First-principles data

r2SCAN shifted to the HSE06 gap predicts that MnGa2TeS3 [P1] has a refractive index at long wavelengths of 2.45, an electronic permittivity of 6.00, a refractive index at 589 nm of 2.61, a birefringence at long wavelengths of 0.052, a birefringence at 589 nm of 0.063 and a Abbe number of 11.

r2SCAN+rVV10 predicts that Ta2CSe2 [P-3m1] has a states at the Fermi level of 0.16 per eV per atom.